{"formula": "orthorhombic Zn5Ir6Ge", "sg": "Cmmm, orthorhombic", "case": "neutral zinc monovacancy (VZn) (site 3 of 3), periodic cell with 36 atoms", "xc": "r²SCAN", "density of states N(E) averaged over approximately EF ± 0.4 eV [states/eV per atom]": 0.584}
{"formula": "trigonal ZrSSe", "sg": "P3m1, trigonal", "case": "neutral sulfur monovacancy (VS) (site 4 of 4), periodic cell with 36 atoms", "xc": "LDA", "remark": "doubtful: the moment doesn't fit the electron count, so bands are partly filled on this k-mesh", "calculated HOMO-LUMO gap [eV]": 0.000}
{"formula": "hexagonal PtSc6Se2", "sg": "P-62m, hexagonal", "xc": "PBEsol", "lowest ω_opt(Γ) (< 0 if imaginary) [cm⁻¹]": 63.54}
{"formula": "monoclinic Ga9Ag2Mg3", "sg": "C2/m, monoclinic", "case": "lead-for-silver substitution (PbAg), 1 in every 4 substituted", "xc": "r²SCAN", "length of lattice vector a [Å]": 13.22, "lattice parameter b [Å]": 9.896, "unit cell dimension c [Å]": 4.229, "avg. dopant–NN distance (11 neighbors) [Å]": 3.160, "atomic volume change ΔΩ/Ω0 [%]": 6.233}
{"formula": "hexagonal ZnMgSr", "sg": "P-6m2, hexagonal", "xc": "HSE06", "calculated energy gap [eV]": 0.00}
{"formula": "tetragonal VZr2Hf3N6", "sg": "P4mm, tetragonal", "case": "neutral hafnium monovacancy (v_{Hf}) (site 3 of 3), periodic cell with 48 atoms", "xc": "r2SCAN+rVV10", "remark": "not the ground state", "density of states N(E) averaged over approximately EF ± 0.4 eV [states/eV per atom]": 0.310, "electron spin polarization in an energy window around EF [%]": 26.45, "maximum atom-resolved spin moment [μB]": 1.889}
{"formula": "PdGaAl", "sg": "I4mm", "case": "(100) surface, 5.0 Å film", "xc": "HSE06", "E_vac − EF [eV]": 4.63}
{"formula": "monoclinic AuRbBr4(001) surface", "sg": "P21/c, monoclinic", "case": "8.7 Å thick layer", "xc": "HSE06", "mean nearest-neighbor separation [Å]": 2.634, "film thickness t from the outermost nuclear positions [Å]": 7.670, "min. internuclear distance [Å]": 2.432}